First-principles data

Formula & Space group & System & Theory & Electron work function [eV] \\
\hline
MgAu4CuAl2 & R-3m & (10-10) surface, 3.9 Å film & HSE12 & 4.19 \\
copper tin antimonide (CuSnSb) & P3m1 & (11$\bar{2}$0) surface, 8.1 Å film & DFT (LDA) & 4.51 \\
Ba-Ga compound BaGa$_{5}$ & - & (10$\bar{1}$0)-cut slab, about 8 Å thick, with Pt for the outermost Ga & DFT-r2SCAN & 3.24 \\
zirconium molybdenum germanide (ZrMoGe) & Pnma & (0 0 1) surface, 16.6 Å film & vdW-DF2 & 3.90 \\
Nb2MoNi & P4/mmm & (110) surface, 6.8 Å film & vdW-DF-C09 & 4.31 \\
Ba-Sr compound Ba$_{5}$Sr$_{4}$ & I4/mmm & (1 0 0) surface, 21.5 Å film & vdW-DF-cx & 0.74 \\
Hf-Pt compound HfPt$_{2}$ & - & (101)-cut slab, about 13 Å thick ({301} on the underlying tetragonal axes), with Cu for the outermost Pt & DFT-HSE06 & 4.14 \\
CaPdCuGa2 & I-4m2 & (100) surface, 6.4 Å film & HISS & 3.80 \\
barium copper bismuth oxide (Ba$_{2}$Cu$_{3}$BiO$_{6}$) & P4/mmm & (1 0 1) surface, 7.3 Å film & DFT-r2SCAN & 3.22 \\
Cr-Ir compound CrIr$_{2}$ & - & (001)-cut slab, about 8 Å thick ({0001} on the underlying hexagonal axes) & DFT-HSE06 & 5.26 \\
tantalum molybdenum selenide (TaMoSe$_{4}$) & Pmma & isolated sheet, 1 layer & OFR2 & 5.44 \\
Au-Ag-In compound Au$_{3}$Ag$_{2}$In$_{2}$ & C2/m & (0 0 1) surface, 13.2 Å film & DFT (LDA) & 4.19 \\